First-principles data

At the optB88-vdW level, a two-dimensional (2D) nanosheet of PdSe5Ta2 in Cmcm (1L nanosheet) shows a work function of 5.19 eV.
According to GGA-PBE, a thin film exposing the (110) face of AlCuGa (approximately 8 Å thick, with Zn on the outermost Al sites) has a work function of 4.27 eV.
At the GGA-PBE level, a thin film exposing the (100) face of Ge2Si2TaW (≈8-Å-thick layer with the outermost Ge substituted by Sn, indices in the ordered crystal's lattice basis) shows a work function of 4.52 eV.
At the GGA-PBE level, a (11-20)-oriented InNi4Sb surface in P-6m2 (film 4.2 angstroms in thickness) shows a work function of 4.47 eV.
According to GGA-PBEsol, a (110)-oriented CoNiPd surface in I4mm (film 9.2 angstroms in thickness) has a work function of 4.95 eV.
At the GGA-PBEsol level, the (111) surface of SrBi3 in Pm-3m (8.6 Å film) shows a work function of 3.66 eV.
At the r2SCAN meta-GGA level, a (001)-oriented Ni3Pd2 surface in C2/m (film 10.9 angstroms in thickness) shows a work function of 4.71 eV.
According to GGA-PBE, a (010)-oriented orthorhombic PtSi surface in Pnma (film 5.4 angstroms in thickness) has a work function of 4.85 eV. In the lab, PtSi (Pnma) shows a work function of 5.4 eV (300 K).